First-principles data

HSE06 predicts that the Be–Ga complex (BeSi–GaSi) in 4H-SiC (4H polytype, charge 0, spin 1/2, on the hexagonal site of Si and the hexagonal site of Si, about C1 symmetry, nucleus: C with 4 Si at 1.87 to 1.91 Å, 3.06 Å from the atom with the most spin) (remark: not fully relaxed; probably depends on the cell's size) has an isotropic ¹³C hyperfine coupling a of 7.95 MHz, an axial ¹³C hyperfine coupling b (A∥ = a + 2b) of 6.91 MHz, a net spin on the atom (in its Voronoi cell) of 0.063 electrons, a net s spin on the atom (in its PAW sphere) of 0.002 electrons and a net p spin on the atom (in its PAW sphere) of 0.039 electrons. DD-PBE0 on HSE06 geometries predicts that a substitutional Co dopant (CoC) in C [Fd-3m, cubic] (charge 0, spin 1/2, about C2v symmetry, nucleus: C with 3 C at 1.48 to 1.52 Å and 1 Co at 1.73 Å, 1.73 Å from the atom with the most spin, mean of 2 alike) has an isotropic ¹³C hyperfine coupling a of 20.0 MHz, an axial ¹³C hyperfine coupling b (A∥ = a + 2b) of 18.7 MHz and a net spin on the atom (in its Voronoi cell) of 0.146 electrons.